DFT results

## clean (100) face of germanium with p(2×2)-ordered buckled dimers, band of the C-C stretch of CH3 bonded to C (mixed with the N-C stretch of CH3 bonded to N; the 2nd highest in wavenumber of 3 such; 2 modes per cell) at the reacting site after the step Hf(NEtMe)4 → Hf(NEtMe)3* + NEtMe*, 1.3 nm² cell
DFT-PBEsol results
remark: not checked against measurements; another conformer than in r2SCAN+rVV10; the product may have lower forms
infrared intensity (per cell, field normal to the surface): 25 km/mol

## α-cristobalite SiO$_{2}$(101) at 4.9 single silanols nm⁻² after addition of HCl (4.9 nm⁻²), one impact of a neutral 25 eV Ar atom, incident along the normal, on a line that passes 1.69 Å from H 0.7 Å above the top and 1.79 Å from O at the top, slab at 0 K, depths below the host's highest atom, negative above it
r2SCAN molecular dynamics results
remark: one trajectory, not a mean
kinetic energy of the slab (at 317.8 fs): 4.92 eV
kinetic energy of the slab (at 522.2 fs): 2.61 eV

## single H₂O (molecular or dissociated into 2 OH) in a-GaZnO (Ga:Zn = 2:1), mean over sites beside voids
DD-PBE0 results
remark: a learned potential made the glass; not checked against measurements, and a related check on crystals missed
energy as two hydroxyls less that as the whole molecule: -0.25 eV

## disilicon dinitride oxide (Si$_{2}$N$_{2}$O) (Cmc2$_{1}$), substitutional C impurity at the N site paired with a substitutional C impurity at the N site, charge 0, spin 1, about C1 symmetry, nucleus: Si with 1 O at 1.63 Å, 2 N at 1.72 to 1.73 Å and 1 C at 1.81 Å, 1.81 Å from the atom with the most spin
DFT-HSE06 results
net spin on the atom (in its Voronoi cell): 0.018 electrons
net s spin on the atom (in its PAW sphere): -0.004 electrons
net p spin on the atom (in its PAW sphere): -0.005 electrons
net d spin on the atom (in its PAW sphere): 0.009 electrons

## intermediate for Al-N bond breaking in aqueous HCl etching of AlN (cluster model AlF$_{2}$(H$_{2}$O)-NHAl(OH)$_{2}$(H$_{2}$O)), 3 further explicit waters, etchant at 1 mol/L, its parts already together, a path on which the metal first binds the new group; at this point: with the bond whole and a new group other than water on the metal
B3LYP-D4/C-PCM results
Al-N distance (bond to the leaving group): 1.988 Å
Al-Cl distance (new bond): 2.351 Å
angle between the new bond and the bond to the leaving group: 94 degrees

## 2H-MoSe2 (P63/mmc) with F on 1% of the Se sites (3.2×10²⁰ cm⁻³), bulk layered crystal, periodic array of neutral dopants, at the undoped r2SCAN+rVV10 lattice, site symmetry m, no spin-orbit coupling
r2SCAN on r2SCAN+rVV10 geometries results
remark: not checked against measurements; another form is close in energy, and other methods may prefer it
share of the conduction band edge on F: 0.7 %
spin splitting of the conduction band edge (minority minus majority): 0.000 eV

## a 5-atom Zn cluster on hydroxylated monoclinic HfO2(-111), with 2.3 terminal OH and 2.3 bridging OH per nm², unreacted with the surface
r2SCAN+rVV10 results
remark: this method missed its lab check; the flat form isn't level
energy of the heaped or upright form less the flat-lying form: -0.56 eV

## atomic P on the stepped Ir(211) surface, 1.4 P atoms/nm², most stable site
RPBE on rescaled rev-vdW-DF2 geometries results
remark: the same calculation in rev-vdW-DF2 missed its lab check on pure metals
adsorption energy (P taken from gaseous PH3 minus 3/2 H2, negative if exothermic): -2.26 eV

## nickel disilicide (NiSi$_{2}$) (Fm$\bar{3}$m), Na$_{i}$ diffusion
RPBE on r2SCAN geometries results
remark: not checked against measurements
migration barrier (in all three dimensions): 1.95 eV
solution energy at the highest saddle (against bulk Na): 5.14 eV

## LaAlO$_{3}$ (amorphous), reaction La-O + CH3OH → La-OCH3 + H-O of one molecule with one La-O bond, at one 2.45 Å bond picked for a low transition state, with the attacked La bonded to 7 O, and the leaving O to 1 Al and 2 La at angles of 96° and 122° to the bond, in the product
r2SCAN+rVV10 results
remark: a learned potential made the glass; other bonds change too; the molecule falls apart with no barrier; the attacked bond doesn't fully break
distance from the attacked La to the leaving O: 2.78 Å
distance from the attacked La to the molecule's O: 2.54 Å
distance from the molecule's O to the transferred H: 1.60 Å
distance from the leaving O to the transferred H: 1.01 Å

## hexagonal La2O3 (P-3m1), F on O's site next to a vacancy of O, charge -1, spin 1, on the O site with 6 La at a mean 2.73 Å and the O site with 4 La at a mean 2.39 Å, about Cs symmetry
PBEsol on HSE06 geometries results
net spin on all the F atoms: 0.02 electrons
net spin on all the La atoms: 1.33 electrons
net spin on all the O atoms: 0.65 electrons

## AlN in the flat-layer P6_3/mmc-type hexagonal structure (planarity imposed), cation sites 6.25% occupied by Hf and 2.08% vacant for charge neutrality, clamped to the wurtzite phase's (0001) plane at -2% biaxial strain, one quasi-random Al44Hf3N48 cell
r2SCAN+rVV10 results
volume per cation site: 18.93 Å³
c/a ratio: 1.503
mean in-plane stress (positive if tensile): -42.8 GPa

## reaction Cu(cyclo[CH2CH2CHCHCH2CHCHCH])(hfac)* → Cu(hfac)* + cyclo[CH2CH2CHCHCH2CHCHCH]* on Al/Cu-terminated θ-CuAl2(101), hfac: hexafluoroacetylacetonate
RPBE//rev-vdW-DF2 results
remark: this method puts whole depositions too far uphill; a bond is so stretched that an adsorbate may be little more than its pieces
reaction energy (each species adsorbed separately): -0.66 eV

## OH-terminated amorphous Al$_{2}$O$_{3}$ (7.2 OH nm⁻²), C atom (bonded to 2 H and 2 C) of intact adsorbed (3-aminopropyl)triethoxysilane, coverage 0.45 per nm²
r2SCAN ΔSCF on r2SCAN+rVV10 geometries results
remark: its lab check passed, but had no case like this; one small patch, and a learned potential made the glass; the surface is metastable, as it has a lower form
core-level C 1s binding energy (from the vacuum level of the adsorbate-free surface, calibrated to one measured line): 290.26 eV

## wurtzite AlN with Mg on 8.33% of the cation sites and Hf on 8.33% of the cation sites, (0001) film at -3% biaxial strain, one quasi-random Al40Mg4Hf4N48 cell, lowest unconstrained path found for polarization reversal in 48 formula units
r2SCAN+rVV10 results
remark: not checked against measurements
switching barrier: 93.7 meV per formula unit

## protonolysis reaction TaBr$_{2}$F$_{3}$(g) + HF(g) → TaBrF$_{4}$(g) + HBr(g)
ωB97M-V//ωB97X-D3(BJ) results
remark: this method missed its lab check on transition metals' reaction enthalpies
reaction enthalpy at 298 K: -37.7 kJ/mol
Gibbs energy of reaction at 100 °C and 1 bar: -39.9 kJ/mol
Gibbs energy of reaction at 200 °C and 1 bar: -40.6 kJ/mol
Gibbs energy of reaction at 300 °C and 1 bar: -41.3 kJ/mol
Gibbs energy of reaction at 400 °C and 1 bar: -42.0 kJ/mol

## cubic Y2O3 (Ia-3), Ge on Y's site next to Zr on Y's site, in its lowest form at each charge
DD-r2SCAN results
remark: not checked against measurements
relaxation volume (charge -2, Fermi level at the valence band top): 4.9 Å³
relaxation volume (charge -2, Fermi level at the conduction band bottom): -4.5 Å³
slope of the formation energy with tensile biaxial strain in the (001) plane (charge -2, Fermi level at the valence band top, minimum over orientations): -114 meV/%
slope of the formation energy with tensile biaxial strain in the (001) plane (charge -2, Fermi level at the valence band top, maximum over orientations): 0 meV/%
slope of the formation energy with tensile strain under uniaxial stress along [110] (charge -2, Fermi level at the valence band top, minimum over orientations): -56 meV/%
slope of the formation energy with tensile strain under uniaxial stress along [110] (charge -2, Fermi level at the valence band top, maximum over orientations): 56 meV/%

## YF$_{3}$(010) plus one YF$_{3}$ unit, reaction Y(acac)* + F* + Sn(acac)2(g) → Y(acac)2* + SnF(acac)(g) at the added Y atom (originally bonded to 6 F), 1.66 nm² cell
RPBE//r2SCAN+rVV10 results
remark: not checked against measurements
reaction energy of the ligand's uptake: 0.82 eV

## a-GaZnO (Ga:Zn = 1:2), O atom (neighbours Ga at 1.88 Å (which has 4 O), Zn at 1.95 Å (4 O), Zn at 1.99 Å (4 O)), defect-free, quenched sample 2, 1 eV broadening, energy scale calibrated to ZnO's measured peak
r2SCAN with half a core hole results
remark: such values missed their lab check; a learned potential made the glass
onset of the O K-edge absorption (where the cross-section reaches 0.25 Mb): 531.92 eV
centroid of the O K-edge absorption (over 528 to 548 eV): 538.77 eV
peak energy of the O K-edge absorption (1st of 2 peaks): 536.5 eV
peak energy of the O K-edge absorption (2nd of 2 peaks): 545.4 eV

## gallium antimonide (GaSb), substitutional W impurity at the Ga site, charge +1, 2 unpaired electrons
DFT-PBEsol results
remark: the host's gap nearly or wholly closes in this functional
on-site force constant of W (in any direction): 14.6 eV/Å²

## Si(111) with an on-top Cl monolayer (one per top Si) in which F replaces Cl at an areal density of 5.2 nm⁻², recoil ejection of SiF from the surface, kick along the outward normal to the group SiF as a whole, which has 3 Si-Si bonds to the surface and whose Si lies 2.06 Å below the highest atom, 1.15 nm² cell at 0 K, one trajectory after a recoil of 7.684 eV
r2SCAN molecular dynamics results
rise of the SiF (at 113.58 fs): 3.55 Å

## Ru(0001) with a quarter monolayer of atomic oxygen adsorbed at hcp hollows in a (2×2) arrangement, Cl atom (bonded to W, and to 2 Ru of the surface) of intact adsorbed WOCl4, coverage 0.99 per nm²
RPBE ΔSCF on r2SCAN+rVV10 geometries results
remark: its lab check passed, but had no case like this; at best metastable, as a reacted form is lower
core-level Cl 2p3/2 binding energy (from the Fermi level, calibrated to one measured line): 198.99 eV

## amorphous Al2O3 on amorphous InGaZnO4, O vacancy with added 2 H (charge +4; 6.3 Å into the amorphous InGaZnO4 from the interface; nearest its centre are Ga at 1.8 Å, O at 2.1 Å and O at 2.1 Å) in a stack
PBEsol on HSE06 geometries results
remark: atoms' shifts narrowly missed their lab check; one small model of the interface; includes a wider rearrangement of the stack; an unsure alignment; the passivant doesn't stay bonded at the defect
initial-state In 3d binding-energy shift caused by the defect (one atom 2.7 Å from the defect's centre): 0.61 eV
initial-state O 1s binding-energy shift caused by the defect (one atom 2.7 Å from the defect's centre, the lower in value of 2 sorts there): 1.12 eV
initial-state O 1s binding-energy shift caused by the defect (one atom 2.7 Å from the defect's centre, the higher in value of 2 sorts there): 1.29 eV
initial-state O 1s binding-energy shift caused by the defect (one atom 2.8 Å from the defect's centre): 1.05 eV
initial-state Zn 2p binding-energy shift caused by the defect (one atom 3.0 Å from the defect's centre): 0.87 eV
initial-state In 3d binding-energy shift caused by the defect (one atom 3.1 Å from the defect's centre): 0.45 eV

## 2H-WSe$_{2}$:Cl (P63/mmc, [Cl] = 6.7×10²⁰ cm⁻³, 2.08% of Se sites), bulk layered crystal, periodic array of neutral dopants, at the undoped r2SCAN+rVV10 lattice, no spin-orbit coupling
r2SCAN on r2SCAN+rVV10 geometries results
remark: not checked against measurements
Fermi level above the conduction band edge (undoped host with as many electrons in rigid bands): 0.159 eV
density of states at the Fermi level (undoped host with as many electrons in rigid bands): 6.8e+21 per eV per cm³